Ir2BaBP (I4mm) was studied in HSE12, where its average DOS within approximately ±0.4 eV of the Fermi level equals 0.175 states/eV per atom.
SnMnSe4 (P2/m) was studied in r²SCAN, where its average DOS within approximately ±0.2 eV of the Fermi level equals 0.157 states/eV per atom, its spin polarization near the Fermi level equals 39.94 % and its largest atomic spin magnetic moment equals 3.426 μB.
Within HSE06+D3, a sheet of Zr3S3Se2Te (Cm) (2 layers) is found to have a computed Eg^dir of 0.738 eV.
An atomically thin sheet of MnCaCl4 (P2/m) (2L) was studied in PBEsol+SOC, where its largest atomic spin magnetic moment equals 4.443 μB and its largest orbital moment magnitude on any atom equals 0.002 μB.
AgRhMg6 (I4/mmm) was studied in r2SCAN+SOC, where its average DOS within approximately ±0.2 eV of the Fermi level equals 0.324 states/eV per atom.
Within vdW-DF, PdCrAs(001) (Pnma) (15.1 Å thick) is found to have a WF of 4.28 eV.
A (001) film of Au2Ga5 (about 10 Å thick (on the ordered crystal's own axes), with Cu for the outermost Au) was studied in PBEsol (remark: doubtful), where its average DOS within approximately ±0.2 eV of the Fermi level equals 0.292 states/eV per atom.
Rh3MnSc2(100) (Cmmm) (8.7 Å thick) was studied in LDA, where its computed bandgap energy equals 0.00 eV.
Within r²SCAN, a neutral vacant Lu site (Va_{Lu}) (next to 2 S and 4 Se) in ordered LuSe0.75S0.25 (Pm-3m) (calculated in a cell of 32 atoms) is found to have an average outward displacement of the defect's nearest neighbors of -0.023 angstrom and a largest displacement of a host atom of 0.074 angstrom.
An atomically thin sheet of ZrTeS4 (P2/m) (3L) was studied in EV93, where its VBM depth below vacuum equals 5.60 eV.
K5RbAu2Br4 (C2) was studied in r²SCAN (remark: doubtful), where its mh* (harmonic average over directions) equals 2.714 m_e.
Within r²SCAN, AlGa3As3Sb(11-20) (R3m) (10.2 Å thick) is found to have an EA of 4.19 eV.
NiTe2V2O10 (P-1) was studied in PBEsol+SOC, where its largest atomic spin magnetic moment equals 1.448 μB and its largest orbital moment magnitude on any atom equals 0.149 μB.
Ga2CuSc(001) (Cmcm) (9.5 Å thick) was studied in PBEsol, where its E_surf equals 1.73 J/m2.
CrV(110) (Imma) (9.4 Å thick) was studied in PBEsol, where its average DOS within approximately ±0.2 eV of the Fermi level equals 1.040 states/eV per atom.
The (110) surface of HfZrCSi (P4/mmm) (12.5 Å film) was studied in MS-B86bl (remark: doubtful: it includes the strain energy of another functional's geometry), where its E_surf equals 0.85 J/m2.